Relaxed structures from a DFT study of these cases:
- a regular Si-Si bond with added H and Cl near the interface of nitrided SiO2 on Si(001)
- a regular Si-Si bond near the interface of nitrided SiO2 on Si(001)

They can include metastable forms and reference structures, such as a clean host or a free molecule. Learned potentials proposed many of the starting structures, and made any amorphous part.

A periodic cell (ClH6N9O79Si169, charge -2), relaxed in r2SCAN:
264
Lattice="12.1738 0 0 0 12.1738 0 0.1774 0.0424 29.7856" pbc="T T T"
O 0.767 5.765 0.132
O 4.87 9.858 0.15
O 7.225 2.601 0.27
Si 1.623 0.292 0.379
Si 10.709 11.729 0.351
Si 8.772 3.057 0.56
O 1.324 3.386 0.601
Si 4.053 5.387 0.553
Si 10.789 7.875 0.599
Si 6.367 10.367 0.618
Si 5.798 1.923 0.669
Si 8.512 7.005 0.736
Si 3.434 9.283 0.734
Si 0.084 6.334 1.568
Si 9.8 1.272 1.737
Si 1.427 2.214 1.748
Si 10.953 9.873 1.803
Si 4.873 3.671 1.907
Si 8.627 4.972 1.884
Si 3.775 7.293 1.876
Si 7.358 8.649 1.904
Si 6.12 0.045 1.999
Si 2.431 10.94 1.972
Si 11.658 1.861 3.092
Si 10.57 5.462 3.093
Si 1.85 6.759 3.119
Si 8.038 0.63 3.216
Si 3.088 2.986 3.246
Si 6.757 4.336 3.2
Si 5.569 7.929 3.245
Si 9.179 9.286 3.241
Si 0.601 10.311 3.241
Si 4.254 11.652 3.299
Si 9.862 7.335 4.448
Si 0.045 0.044 4.515
Si 7.393 2.487 4.535
Si 11.06 3.664 4.52
Si 2.451 4.896 4.484
Si 6.161 6.12 4.611
Si 1.262 8.513 4.578
Si 4.908 9.771 4.57
Si 3.712 1.264 4.683
Si 8.587 11.036 4.657
Si 1.847 0.638 5.943
Si 5.584 1.88 5.949
Si 9.218 3.1 5.895
Si 0.674 4.29 5.905
Si 4.286 5.505 5.891
Si 8.032 6.742 5.882
Si 11.608 7.932 5.913
Si 3.092 9.147 5.928
Si 6.731 10.397 5.941
Si 10.437 11.631 5.955
Si 7.378 8.552 7.248
Si 6.151 0.045 7.3
Si 9.812 1.286 7.282
Si 1.275 2.483 7.29
Si 4.933 3.708 7.278
Si 8.605 4.923 7.256
Si 0.05 6.114 7.267
Si 3.707 7.321 7.278
Si 11.026 9.77 7.275
Si 2.483 10.979 7.281
Si 7.993 0.651 8.633
Si 3.11 3.084 8.643
Si 6.767 4.334 8.621
Si 10.413 5.531 8.639
Si 1.871 6.723 8.637
Si 5.553 7.941 8.612
Si 9.19 9.17 8.624
Si 0.675 10.37 8.646
Si 4.309 11.602 8.638
Si 11.626 1.89 8.654
Si 0.068 0.038 9.982
Si 3.692 1.249 9.999
Si 7.38 2.488 9.969
Si 11.033 3.724 10.004
Si 2.503 4.916 10.01
Si 6.164 6.152 10.02
Si 9.793 7.353 10.009
Si 1.274 8.547 10.008
Si 4.933 9.764 9.986
Si 8.592 10.993 9.995
Si 5.547 1.867 11.302
Si 9.197 3.121 11.329
Si 6.758 10.385 11.345
Si 10.427 11.598 11.338
Si 1.87 0.633 11.375
Si 0.686 4.291 11.377
Si 4.322 5.575 11.373
Si 7.979 6.756 11.406
Si 11.613 7.969 11.367
Si 3.112 9.148 11.353
Si 9.849 1.29 12.63
Si 4.953 3.704 12.629
Si 6.13 0.046 12.665
Si 8.588 4.905 12.74
Si 0.075 6.141 12.698
Si 11.013 9.799 12.746
Si 2.473 10.948 12.71
Si 1.279 2.452 12.764
Si 3.729 7.386 12.796
Si 7.366 8.596 12.755
Si 8.002 0.736 13.914
Si 3.194 3.059 14.015
Si 4.299 11.568 14.033
Si 11.606 1.807 14.121
Si 6.708 4.3 14.055
Si 10.465 5.485 14.059
Si 1.857 6.738 14.115
Si 9.186 9.251 14.125
Si 0.683 10.31 14.129
Si 5.572 8.013 14.178
Si 2.55 4.861 15.346
Si 3.78 1.228 15.37
Si 7.343 2.453 15.366
Si 9.799 7.317 15.358
Si 8.532 11.211 15.385
Si 11.056 3.674 15.479
Si 6.146 6.091 15.47
Si 0.108 12.123 15.478
Si 1.213 8.501 15.576
Si 4.963 9.903 15.556
H 8.566 5.015 16.374
Si 8.982 3.583 16.587
Si 1.895 0.908 16.714
Si 5.749 1.309 16.654
Si 0.918 3.881 16.676
Si 4.178 5.837 16.724
Si 7.936 6.958 16.702
Si 6.596 11.242 16.74
Si 3.197 8.898 16.8
Si 10.336 11.812 16.779
Si 11.42 8.015 16.877
H 10.889 9.401 16.924
O 7.275 8.494 17.019
O 3.71 7.367 17.069
O 1.486 2.428 17.22
Cl 10.83 1.516 17.736
H 5.538 1.877 18.014
O 0.757 4.862 17.973
O 2.293 12.154 18.022
O 8.769 3.501 18.224
O 4.234 5.167 18.226
N 9.916 11.028 18.29
N 7.135 10.78 18.404
Si 7.035 9.062 18.526
N 3.016 9.495 18.452
O 0.412 10.41 18.45
Si 1.953 10.791 18.829
Si 8.393 6.627 18.995
O 5.561 8.669 19.033
Si 8.465 11.605 19.102
O 8.242 1.068 19.202
Si 11.193 7.392 19.255
Si 11.2 10.447 19.289
O 8.103 8.213 19.438
Si 8.326 2.67 19.531
Si 0.85 5.164 19.55
O 7.158 5.727 19.522
Si 4.063 8.716 19.606
Si 3.805 5.577 19.74
N 9.941 6.143 19.658
O 0.425 6.724 19.764
O 6.85 3.174 20.042
O 3.676 7.178 19.966
O 2.351 4.934 20.101
N 10.982 8.913 20.127
O 11.88 4.273 20.279
O 1.977 11.04 20.429
O 11.304 11.626 20.42
Si 6.536 4.681 20.574
Si 10.358 4.735 20.68
O 4.943 4.922 20.697
O 8.707 11.164 20.653
N 9.39 3.236 20.803
O 4.053 9.604 20.976
Si 10.057 11.621 21.456
Si 2.93 10.568 21.641
Si 10.738 8.938 21.85
O 7.343 5.003 21.952
O 9.842 0.846 22.144
O 10.493 5.295 22.222
Si 9.324 2.356 22.322
O 9.441 8.102 22.321
O 3.495 11.93 22.303
O 10.445 10.429 22.452
O 12.048 8.435 22.661
O 2.17 9.704 22.765
O 5.857 0.489 23.099
O 7.86 2.217 23.051
O 10.398 2.977 23.345
Si 7.037 5.638 23.401
Si 10.994 4.463 23.521
O 5.44 5.502 23.473
Si 4.316 0.305 23.566
O 0.43 4.422 23.599
O 7.392 7.211 23.576
Si 0.973 9.102 23.647
Si 8.72 8.13 23.781
Si 6.996 1.213 24.003
O 2.894 5.248 24.016
O 3.861 1.761 24.154
O 8.393 9.63 24.328
O 7.788 4.775 24.549
O 7.927 0.056 24.586
Si 4.371 5.424 24.649
O 1.488 7.923 24.623
O 0.394 10.278 24.578
Si 1.569 4.635 24.716
H 9.597 7.481 24.747
O 4.151 11.382 24.747
O 10.375 5.025 24.9
O 10.302 11.434 25.082
O 6.188 1.95 25.241
Si 8.747 10.98 25.172
Si 4.629 2.448 25.442
O 1.888 3.291 25.544
O 4.66 4.071 25.494
O 4.534 6.782 25.51
Si 8.982 4.633 25.644
O 1.072 5.646 25.849
Si 11.679 10.922 25.751
O 5.37 9.385 25.893
Si 0.916 7.224 25.969
O 9.056 3.135 26.249
O 11.52 7.473 26.206
Si 4.36 10.642 26.154
Si 5.282 7.858 26.47
O 0.367 12.067 26.486
O 2.984 9.979 26.716
O 8.386 10.754 26.724
O 6.764 7.358 26.787
N 3.773 2.037 26.896
O 8.736 5.652 26.852
O 11.276 9.893 26.92
Si 2.295 2.938 27.079
O 4.854 11.743 27.248
O 1.724 7.742 27.252
O 9.235 8.196 27.251
Si 10.832 8.409 27.328
O 10.8 1.485 27.459
Si 8.168 7.01 27.494
Si 9.398 2.263 27.588
O 1.148 2.037 27.728
Si 12.247 0.85 27.77
N 8.235 1.045 27.845
H 7.27 1.35 27.835
O 4.318 7.95 27.77
Si 2.882 8.722 27.75
O 2.356 4.26 28.033
Si 4.213 0.843 28.055
Si 8.453 11.55 28.139
O 9.547 3.313 28.827
O 11.376 8.077 28.792
O 9.875 11.337 28.901
O 2.944 0.41 28.958
O 5.353 1.483 29.005
O 7.297 10.854 29.026
O 7.947 6.798 29.06
H 5.133 5.619 29.171
O 2.572 9.184 29.247
N 0.218 0.114 29.342
Si 2.114 4.704 29.603

A periodic cell (ClH6N9O79Si169, charge -1, net moment 1 μB), relaxed in r2SCAN:
264
Lattice="12.1738 0 0 0 12.1738 0 0.1774 0.0424 29.7856" pbc="T T T"
O 0.764 5.768 0.135
O 4.871 9.857 0.161
O 7.225 2.599 0.287
Si 10.708 11.729 0.346
Si 1.622 0.293 0.377
Si 8.773 3.057 0.558
O 1.318 3.399 0.618
Si 4.051 5.39 0.552
Si 10.788 7.88 0.601
Si 6.368 10.37 0.616
Si 5.795 1.92 0.667
Si 8.508 7.003 0.733
Si 3.431 9.283 0.733
Si 0.088 6.34 1.566
Si 9.803 1.272 1.737
Si 1.427 2.216 1.749
Si 10.955 9.878 1.808
Si 4.872 3.672 1.903
Si 8.627 4.971 1.886
Si 3.774 7.295 1.878
Si 7.36 8.65 1.903
Si 6.117 0.045 2.002
Si 2.431 10.942 1.972
Si 11.658 1.858 3.096
Si 10.574 5.455 3.092
Si 1.853 6.761 3.123
Si 8.039 0.63 3.216
Si 3.092 2.985 3.248
Si 6.755 4.335 3.199
Si 5.571 7.929 3.245
Si 9.178 9.29 3.243
Si 0.604 10.312 3.245
Si 4.253 11.653 3.301
Si 9.867 7.336 4.444
Si 0.048 0.042 4.522
Si 7.394 2.487 4.534
Si 11.066 3.662 4.521
Si 2.45 4.896 4.486
Si 6.163 6.118 4.606
Si 1.264 8.515 4.583
Si 4.91 9.771 4.57
Si 3.715 1.263 4.686
Si 8.589 11.038 4.657
Si 1.85 0.638 5.947
Si 5.588 1.88 5.949
Si 9.22 3.096 5.891
Si 0.677 4.29 5.909
Si 4.287 5.504 5.888
Si 8.039 6.738 5.874
Si 11.611 7.932 5.914
Si 3.096 9.147 5.928
Si 6.734 10.397 5.94
Si 10.44 11.63 5.955
Si 7.386 8.551 7.247
Si 6.153 0.044 7.303
Si 9.816 1.284 7.283
Si 1.277 2.483 7.293
Si 4.935 3.708 7.279
Si 8.611 4.922 7.258
Si 0.053 6.115 7.269
Si 3.707 7.319 7.279
Si 11.03 9.77 7.277
Si 2.487 10.978 7.281
Si 7.997 0.649 8.634
Si 3.112 3.084 8.644
Si 6.77 4.334 8.623
Si 10.417 5.529 8.642
Si 1.873 6.722 8.638
Si 5.558 7.939 8.611
Si 9.194 9.17 8.627
Si 0.679 10.369 8.645
Si 4.311 11.601 8.639
Si 11.629 1.888 8.655
Si 0.072 0.036 9.981
Si 3.695 1.248 9.999
Si 7.382 2.487 9.965
Si 11.037 3.721 10.005
Si 2.505 4.915 10.011
Si 6.167 6.152 10.019
Si 9.795 7.352 10.008
Si 1.277 8.547 10.008
Si 4.938 9.763 9.982
Si 8.596 10.992 9.995
Si 5.548 1.866 11.3
Si 9.199 3.12 11.328
Si 6.761 10.384 11.344
Si 10.433 11.596 11.338
Si 1.872 0.631 11.375
Si 0.69 4.29 11.38
Si 4.324 5.573 11.371
Si 7.983 6.757 11.405
Si 11.615 7.967 11.366
Si 3.117 9.145 11.35
Si 9.852 1.289 12.629
Si 4.955 3.703 12.629
Si 6.132 0.046 12.666
Si 8.589 4.903 12.741
Si 0.078 6.14 12.697
Si 11.014 9.796 12.745
Si 2.478 10.946 12.706
Si 1.281 2.45 12.761
Si 3.731 7.387 12.796
Si 7.369 8.598 12.761
Si 8.004 0.734 13.913
Si 3.196 3.06 14.012
Si 4.301 11.57 14.029
Si 11.606 1.807 14.116
Si 6.708 4.301 14.056
Si 10.465 5.485 14.055
Si 1.859 6.739 14.112
Si 9.19 9.246 14.13
Si 0.687 10.306 14.12
Si 5.571 8.015 14.181
Si 2.55 4.861 15.344
Si 3.78 1.228 15.368
Si 7.341 2.451 15.362
Si 9.8 7.313 15.361
Si 8.53 11.207 15.382
Si 11.053 3.672 15.475
Si 6.148 6.093 15.471
Si 0.107 12.117 15.472
Si 1.212 8.501 15.575
Si 4.963 9.903 15.555
H 8.556 5.009 16.363
Si 8.979 3.582 16.588
Si 1.893 0.903 16.713
Si 5.748 1.308 16.654
Si 0.915 3.884 16.674
Si 4.178 5.836 16.725
Si 7.936 6.959 16.705
Si 6.596 11.239 16.74
Si 3.195 8.899 16.803
Si 10.341 11.799 16.782
Si 11.42 8.018 16.878
H 10.887 9.405 16.9
O 7.274 8.495 17.016
O 3.71 7.367 17.056
O 1.477 2.424 17.203
Cl 10.816 1.514 17.708
H 5.54 1.881 18.011
O 0.758 4.865 17.967
O 2.29 12.148 18.015
O 8.767 3.501 18.221
O 4.233 5.166 18.223
N 9.916 11.023 18.288
O 0.409 10.407 18.449
N 7.136 10.781 18.399
Si 7.033 9.062 18.526
N 3.013 9.492 18.451
Si 1.949 10.787 18.832
Si 8.392 6.627 19
O 5.556 8.671 19.026
Si 8.464 11.605 19.103
O 8.243 1.069 19.192
Si 11.191 7.395 19.261
Si 11.2 10.447 19.295
O 8.101 8.214 19.436
Si 8.325 2.67 19.532
Si 0.849 5.165 19.547
O 7.158 5.723 19.52
Si 4.062 8.716 19.609
Si 3.805 5.575 19.739
N 9.941 6.145 19.655
O 0.426 6.726 19.757
O 6.848 3.172 20.039
O 3.675 7.177 19.96
O 2.349 4.931 20.095
N 10.981 8.914 20.131
O 11.877 4.271 20.268
O 1.976 11.039 20.428
O 11.301 11.631 20.418
Si 6.535 4.679 20.576
Si 10.358 4.734 20.679
O 4.942 4.92 20.694
O 8.707 11.165 20.652
N 9.388 3.236 20.801
O 4.051 9.604 20.975
Si 10.056 11.624 21.458
Si 2.928 10.567 21.644
Si 10.735 8.938 21.856
O 7.342 5.003 21.951
O 9.838 0.849 22.143
O 10.497 5.296 22.218
Si 9.319 2.359 22.324
O 9.436 8.104 22.322
O 3.492 11.929 22.304
O 10.446 10.431 22.453
O 12.044 8.433 22.666
O 2.167 9.701 22.764
O 7.855 2.219 23.049
O 5.854 0.488 23.101
O 10.393 2.98 23.346
Si 7.033 5.638 23.402
Si 10.994 4.465 23.52
O 5.437 5.5 23.474
Si 4.313 0.306 23.568
O 0.429 4.421 23.6
O 7.388 7.211 23.577
Si 0.972 9.1 23.65
Si 8.714 8.132 23.782
Si 6.993 1.215 24.003
O 2.892 5.247 24.019
O 3.859 1.762 24.155
O 8.389 9.633 24.329
O 7.929 0.06 24.587
O 7.786 4.776 24.55
O 1.486 7.922 24.628
O 0.395 10.278 24.581
Si 1.567 4.634 24.717
Si 4.369 5.423 24.651
H 9.592 7.484 24.748
O 4.146 11.385 24.75
O 10.374 5.031 24.897
O 10.301 11.432 25.087
O 6.187 1.95 25.244
Si 8.745 10.982 25.171
Si 4.628 2.449 25.442
O 1.883 3.29 25.548
O 4.657 4.072 25.498
O 4.533 6.781 25.513
Si 8.982 4.638 25.641
Si 11.679 10.922 25.752
O 1.069 5.644 25.853
O 5.367 9.385 25.895
Si 0.914 7.221 25.972
O 9.06 3.14 26.249
O 11.518 7.471 26.214
Si 4.357 10.642 26.154
Si 5.279 7.859 26.471
O 0.366 12.069 26.488
O 2.981 9.981 26.72
O 8.381 10.756 26.725
O 6.762 7.361 26.793
N 3.772 2.037 26.898
O 8.738 5.655 26.851
O 11.279 9.895 26.926
Si 2.295 2.936 27.079
O 1.721 7.739 27.257
O 9.234 8.201 27.261
Si 10.831 8.412 27.331
O 4.852 11.741 27.252
O 10.801 1.489 27.47
Si 8.168 7.011 27.492
Si 9.399 2.268 27.585
O 1.153 2.035 27.739
Si 2.88 8.721 27.749
Si 12.249 0.852 27.77
N 8.236 1.05 27.846
H 7.27 1.35 27.806
O 4.316 7.951 27.774
O 2.354 4.257 28.039
Si 4.213 0.843 28.053
Si 8.45 11.554 28.135
O 9.544 3.317 28.828
O 11.372 8.082 28.799
O 9.871 11.338 28.905
O 2.947 0.411 28.967
O 5.352 1.482 29.007
O 7.297 10.861 29.029
O 7.949 6.793 29.061
H 5.135 5.627 29.174
O 2.57 9.182 29.249
N 0.219 0.114 29.346
Si 2.111 4.706 29.603

A periodic cell (ClH6N9O79Si169), relaxed in r2SCAN:
264
Lattice="12.1738 0 0 0 12.1738 0 0.1774 0.0424 29.7856" pbc="T T T"
O 0.749 5.768 0.126
O 4.863 9.843 0.167
O 7.218 2.591 0.307
Si 10.699 11.715 0.336
Si 1.615 0.285 0.369
Si 4.037 5.378 0.548
Si 8.768 3.044 0.559
O 1.29 3.411 0.645
Si 10.768 7.88 0.598
Si 6.362 10.359 0.607
Si 5.785 1.911 0.664
Si 8.489 6.993 0.735
Si 3.416 9.276 0.723
Si 0.079 6.338 1.554
Si 9.796 1.253 1.735
Si 1.416 2.205 1.746
Si 10.946 9.871 1.814
Si 4.859 3.66 1.9
Si 8.618 4.959 1.887
Si 3.762 7.285 1.871
Si 7.352 8.642 1.908
Si 6.108 0.031 1.998
Si 2.422 10.933 1.968
Si 11.649 1.833 3.099
Si 10.568 5.433 3.088
Si 1.845 6.747 3.12
Si 8.032 0.607 3.215
Si 3.086 2.963 3.248
Si 6.744 4.315 3.196
Si 5.561 7.91 3.242
Si 9.171 9.278 3.25
Si 0.601 10.295 3.247
Si 4.247 11.633 3.297
Si 9.866 7.319 4.445
Si 0.042 0.019 4.53
Si 7.386 2.466 4.53
Si 11.065 3.64 4.52
Si 2.438 4.875 4.483
Si 6.156 6.097 4.598
Si 1.26 8.497 4.585
Si 4.904 9.752 4.568
Si 3.708 1.237 4.684
Si 8.584 11.021 4.662
Si 5.583 1.847 5.943
Si 9.217 3.068 5.886
Si 0.673 4.265 5.911
Si 4.28 5.478 5.879
Si 8.037 6.71 5.866
Si 11.613 7.906 5.919
Si 3.094 9.124 5.927
Si 6.729 10.369 5.94
Si 1.846 0.613 5.95
Si 10.438 11.604 5.959
Si 6.149 0.014 7.306
Si 9.814 1.258 7.285
Si 1.273 2.457 7.294
Si 4.924 3.674 7.268
Si 8.613 4.894 7.258
Si 0.058 6.086 7.277
Si 3.703 7.291 7.274
Si 7.387 8.522 7.251
Si 11.032 9.743 7.283
Si 2.483 10.951 7.282
Si 7.995 0.614 8.635
Si 3.108 3.055 8.646
Si 6.762 4.29 8.608
Si 10.421 5.496 8.645
Si 1.885 6.687 8.647
Si 5.551 7.903 8.612
Si 9.196 9.136 8.631
Si 4.309 11.574 8.639
Si 11.628 1.857 8.656
Si 0.682 10.332 8.652
Si 3.698 1.222 9.998
Si 7.38 2.453 9.96
Si 11.04 3.688 10.009
Si 2.521 4.881 10.028
Si 6.153 6.095 9.997
Si 9.799 7.317 10.01
Si 1.281 8.505 10.017
Si 4.924 9.731 9.977
Si 8.595 10.956 9.994
Si 0.074 12.178 9.98
Si 5.55 1.839 11.304
Si 9.202 3.073 11.325
Si 6.753 10.337 11.329
Si 10.437 11.558 11.336
Si 1.878 0.602 11.37
Si 0.694 4.266 11.384
Si 4.346 5.519 11.403
Si 7.973 6.678 11.364
Si 11.621 7.925 11.38
Si 3.11 9.113 11.369
Si 9.853 1.244 12.633
Si 6.13 12.179 12.647
Si 1.312 2.432 12.743
Si 5.008 3.657 12.691
Si 8.589 4.852 12.738
Si 12.245 6.098 12.728
Si 7.328 8.498 12.698
Si 11.014 9.759 12.747
Si 2.452 10.924 12.721
Si 3.73 7.348 12.808
Si 8.003 0.655 13.904
Si 3.206 3.045 14.027
Si 9.153 9.091 14.024
Si 4.3 11.537 14.01
Si 11.633 1.81 14.079
Si 6.798 4.218 14.137
Si 10.438 5.427 14.074
Si 1.854 6.731 14.124
Si 5.578 7.952 14.19
Si 0.647 10.34 14.166
Si 8.454 10.975 15.232
Si 3.796 1.195 15.355
Si 7.496 2.365 15.439
Si 2.567 4.863 15.357
Si 9.793 7.256 15.366
Si 11.104 3.646 15.476
Si 6.18 6.03 15.506
Si 4.954 9.862 15.534
Si 12.232 12.194 15.521
Si 1.198 8.509 15.579
H 9.507 1.003 16.555
Si 5.785 1.272 16.616
Si 10.162 11.732 16.584
Si 1.918 0.916 16.73
Si 0.946 3.893 16.703
Si 4.192 5.824 16.745
Si 7.937 6.963 16.73
Si 6.594 11.2 16.682
Si 3.187 8.888 16.801
Si 9.44 2.751 16.865
Si 11.394 8.05 16.859
H 10.83 9.433 16.853
O 3.725 7.363 17.039
O 7.277 8.492 17.013
O 1.588 2.456 17.193
H 5.562 1.785 17.995
O 0.758 4.877 17.987
O 2.319 12.163 18.025
O 8.635 3.517 18.111
O 4.229 5.177 18.249
N 9.935 11.225 18.228
Cl 11.046 2.085 18.284
N 7.17 10.809 18.343
N 3.006 9.501 18.437
O 0.405 10.46 18.387
Si 7.044 9.099 18.518
Si 1.944 10.798 18.821
Si 8.391 6.663 19.027
O 5.562 8.729 19.012
Si 8.459 11.7 19.056
O 8.204 1.153 19.158
Si 11.181 7.466 19.238
Si 11.192 10.552 19.225
O 8.11 8.259 19.427
Si 8.279 2.758 19.517
Si 0.839 5.231 19.56
O 7.152 5.782 19.561
Si 4.069 8.756 19.603
N 9.944 6.209 19.665
O 0.427 6.805 19.709
Si 3.797 5.616 19.759
O 6.806 3.236 20.039
O 3.689 7.22 19.952
O 2.336 4.999 20.116
N 10.952 9.007 20.063
O 11.881 4.38 20.34
O 1.946 11.024 20.42
O 11.312 11.698 20.379
Si 6.514 4.733 20.608
O 8.717 11.234 20.591
Si 10.347 4.812 20.705
O 4.925 4.978 20.731
N 9.342 3.336 20.787
O 4.054 9.647 20.964
Si 10.058 11.702 21.409
Si 2.909 10.578 21.642
Si 10.706 9.02 21.796
O 7.326 5.031 21.981
O 9.827 0.93 22.078
Si 9.282 2.425 22.296
O 10.452 5.364 22.252
O 9.402 8.187 22.257
O 3.455 11.945 22.305
O 10.429 10.509 22.41
O 12.013 8.493 22.598
O 2.165 9.69 22.757
O 7.82 2.246 23.019
O 5.831 0.502 23.087
O 10.346 3.033 23.334
Si 7.028 5.666 23.433
Si 10.96 4.508 23.535
O 5.43 5.557 23.501
Si 4.292 0.317 23.561
O 0.395 4.452 23.615
O 7.423 7.227 23.602
Si 0.937 9.113 23.616
Si 8.736 8.177 23.746
Si 6.973 1.236 23.981
O 2.874 5.243 24.009
O 3.838 1.772 24.153
O 8.383 9.665 24.308
O 7.921 0.093 24.569
O 7.76 4.78 24.576
O 1.402 7.915 24.596
O 0.373 10.296 24.551
Si 1.549 4.642 24.719
Si 4.342 5.437 24.656
H 9.672 7.555 24.675
O 4.141 11.394 24.743
O 10.348 5.051 24.925
O 10.29 11.464 25.078
O 6.172 1.965 25.23
Si 8.734 11.012 25.152
Si 4.613 2.459 25.434
O 1.856 3.292 25.548
O 4.636 4.081 25.495
O 4.474 6.788 25.536
Si 8.96 4.64 25.662
Si 11.661 10.925 25.732
O 1.085 5.654 25.869
O 5.345 9.384 25.898
Si 0.878 7.227 25.964
Si 4.346 10.651 26.147
O 11.48 7.431 26.237
O 9.049 3.138 26.26
Si 5.242 7.861 26.48
O 0.356 12.051 26.492
O 2.964 10.008 26.721
O 8.367 10.772 26.706
O 6.719 7.347 26.808
N 3.76 2.04 26.894
O 8.706 5.647 26.88
O 11.247 9.878 26.884
Si 2.278 2.931 27.073
O 1.679 7.785 27.237
O 4.85 11.746 27.249
O 9.194 8.2 27.259
Si 10.794 8.406 27.32
O 10.792 1.479 27.478
Si 8.13 7.009 27.498
Si 9.392 2.262 27.588
O 1.146 2.021 27.744
Si 2.848 8.745 27.741
Si 12.24 0.84 27.765
H 7.262 1.344 27.794
O 4.28 7.967 27.784
N 8.228 1.047 27.862
Si 4.204 0.845 28.045
O 2.335 4.243 28.047
Si 8.441 11.547 28.125
O 9.542 3.309 28.837
O 11.332 8.108 28.8
O 9.861 11.321 28.9
O 2.946 0.408 28.97
O 5.343 1.482 29.005
O 7.293 10.844 29.023
O 7.917 6.801 29.072
H 5.122 5.617 29.172
O 2.543 9.194 29.25
N 0.211 0.101 29.347
Si 2.093 4.697 29.603
